Simulation summary

the gas-phase protolysis Ni(acac)2 + N2H4 → Ni(NH2NH)(acac) + Hacac (Hacac: acetylacetone (enol), acac: acetylacetonate) was studied in ωB97M-V//ωB97X-D3(BJ) (ωB97X-V for some structures) (remark: this method missed its lab check on transition metals' reaction enthalpies; a ground state's spin is unsure), where its ΔHr(T = 298 K) equals 76.8 kJ mol⁻¹, its Gibbs free energy change for the reaction at 100 °C and 1 bar equals 77.5 kJ mol⁻¹, its Gibbs free energy change for the reaction at 200 °C and 1 bar equals 76.9 kJ mol⁻¹, its Gibbs free energy change for the reaction at 300 °C and 1 bar equals 76.3 kJ mol⁻¹ and its Gibbs free energy change for the reaction at 400 °C and 1 bar equals 75.6 kJ mol⁻¹.
Within r²SCAN-D4//PBE0-D3(BJ), the gas-phase reaction Be(NEt2)2 → Be(NHEt)(NEt2) + C2H4 (remark: not checked against measurements) is found to have a 298 K reaction enthalpy of 81.3 kJ mol⁻¹.